{"compound": "Ag₂CoLa₄", "space_group": "C2/m, no. 12", "system": "at 6 GPa", "method": "HSEsol+SOC", "density of electronic states g(E) within roughly 0.2 eV on either side of the Fermi level [states/eV per atom]": 0.663}